{"compound": "substrate-free ZrO2 film with a thickness of 8 cation layers, cut parallel to the (011) plane of the polar Pca21 crystal", "system": "c as the polar axis, 1 surface oxygen exchanged one-for-one for NH on each side per 38 Å² cell", "method": "r2SCAN+rVV10", "remark": "not checked against measurements; the bare film is only metastable; it may have no barrier to the lower form; sensitive to the arrangement of H; only metastable", "ionisation energy minus that of the adsorbate-free film (taken from the bulk valence band edge, mean of both sides) [eV]": -0.07}
{"compound": "amorphous indium-gallium oxide (1:5 In:Ga)", "system": "Ga atom (bonded to 5 O at 1.84 to 2.28 Å), melt-quench model no. 7, without defects", "method": "LAK on r2SCAN geometries", "remark": "such values missed their lab check; a learned potential made the glass", "⁷¹Ga quadrupole coupling C_Q (eQV_zz/h) [MHz]": -25.6}
{"compound": "surface step Rh(acac)3* → Rh(acac)2* + acac* on a slab of Rh(211) carrying 1.1 preadsorbed acetylacetonate per nm²", "system": "1.78 nm² cell, acac: acetylacetonate", "method": "RPBE//rev-vdW-DF2", "remark": "DFT didn't follow the whole path; the clean surface's value is doubtful", "transition-state energy relative to that on the clean surface, both referenced to the gas phase [eV]": 0.67}
{"compound": "layered hexagonal (held flat) AlN with Zr on 6.25% of the cation sites and compensating vacancies on 2.08% of the cation sites", "system": "clamped to the wurtzite phase's (0001) plane at +2% biaxial strain, one quasi-random Al44Zr3N48 cell", "method": "DFT (LDA)", "remark": "the same calculation in HSE06 missed its lab check", "computed E_g (counting any defect levels) [eV]": 2.45}